| crystal | space group | system | method | result |
|---|---|---|---|---|
| cubic LiScC | F-43m | uniaxial [111] strain of -2% | SCAN | energy difference ΔE with respect to the unstrained lattice 2.244 meV/atom; uniaxial normal stress (compression negative) -2.735 GPa |
| Ga6P2AsSb3 | P3m1 | +1.2% uniaxial strain along [0001] | GAM | lowest optical-branch frequency at the BZ center (negative for an imaginary mode) 32.57 1/cm |
| LaRh2PtB | P4/mmm | - | SCAN | volume 15.7 Å3/atom |
| trigonal Mg2Zn4Se5Te | P3 | - | r²SCAN+SOC | harmonic mean of the directional hole effective masses 0.361 m_0 |